Relaxed structures from a DFT study of the reaction Al(CH3)2Cl* → Al(CH3)2* + Cl* on Al/Ni-terminated NiAl(110) precovered with 22.4 Ni per nm²

They can include metastable forms and reference structures, such as a clean host or a free molecule. Learned potentials proposed many of the starting structures, and made any amorphous part.

A slab (Al32Ni53, net moment 7.7 μB), relaxed in rev-vdW-DF2 with the first 32 atoms held:
85
Lattice="9.9787 0 0 -3.3262 9.408 0 0 0 25" pbc="T T F"
Ni 0 0 6
Al 2.495 0 6
Ni 4.989 0 6
Al 7.484 0 6
Al -0.832 2.352 6
Ni 1.663 2.352 6
Al 4.158 2.352 6
Ni 6.652 2.352 6
Ni -1.663 4.704 6
Al 0.832 4.704 6
Ni 3.326 4.704 6
Al 5.821 4.704 6
Al -2.495 7.056 6
Ni 0 7.056 6
Al 2.495 7.056 6
Ni 4.989 7.056 6
Al 0.832 1.176 8.037
Ni 3.326 1.176 8.037
Al 5.821 1.176 8.037
Ni 8.316 1.176 8.037
Ni 0 3.528 8.037
Al 2.495 3.528 8.037
Ni 4.989 3.528 8.037
Al 7.484 3.528 8.037
Al -0.832 5.88 8.037
Ni 1.663 5.88 8.037
Al 4.158 5.88 8.037
Ni 6.653 5.88 8.037
Ni -1.663 8.232 8.037
Al 0.832 8.232 8.037
Ni 3.326 8.232 8.037
Al 5.821 8.232 8.037
Al 4.157 2.317 10.036
Al 9.132 2.38 10.04
Al 0.8 4.691 10.036
Al 5.772 4.68 10.021
Al 2.488 7.001 10.021
Al -0.8 9.402 10.04
Ni 0.031 0.045 10.051
Ni 5.059 0.006 10.092
Al 7.534 0.046 10.092
Ni 6.632 2.32 10.094
Ni 1.678 2.371 10.099
Ni 3.265 4.616 10.121
Ni -1.68 4.772 10.091
Ni -0.023 7.025 10.093
Al -2.468 7.119 10.087
Ni 4.996 7.067 10.053
Ni 6.532 5.931 11.892
Ni 3.41 8.129 11.896
Ni 3.385 1.137 11.988
Ni 4.959 3.401 11.995
Ni -0.054 3.571 11.988
Al 7.39 3.608 12.028
Ni 1.556 5.81 11.994
Al 0.934 8.168 12.028
Al 0.86 1.213 12.079
Ni 8.406 1.381 12.139
Al 4.077 5.76 12.096
Al 5.861 8.293 12.101
Ni -1.508 8.377 12.132
Al 5.887 1.025 12.409
Al -0.993 5.891 12.412
Al 2.466 3.487 12.461
Ni 4.882 6.905 13.942
Ni 7.259 7.239 13.866
Ni 4.402 9.26 13.861
Ni 6.422 2.759 14.049
Ni 0.037 0.054 14.088
Ni 2.155 1.114 14.133
Ni 4.225 2.144 14.074
Ni 0.334 2.402 14.134
Ni 8.502 3.752 14.094
Ni 0.615 4.696 14.073
Ni 6.636 5.092 14.095
Ni 0.464 6.973 14.051
Ni 2.59 7.953 14.1
Ni 0.707 9.267 14.092
Ni 4.507 4.416 14.166
Ni 2.663 5.719 14.163
Ni 2.411 3.408 14.824
Ni 5.96 0.744 15.052
Ni 8.299 1.65 15.071
Ni -1.285 5.867 15.05
Ni -1.207 8.373 15.069
